## O dangling bond (backed by one Si) near the interface of SiO2 on the polar faces of 4H-SiC, 3.3 Å into the amorphous SiO2 from interface 1, the Si face, (0001), of 4H-SiC against SiO2, total charge +1, reaction: O-H + H in a bond of the channel → bare O + H2
HSE06 results
remark: one path at one site in one model; the bonds that change differ from those named; an end point may not be fully relaxed; the path dips below its start; not checked against measurements
EIS relative to neutral dangling bond + H2(g) + hole at 4H-SiC VBM: -3.31 eV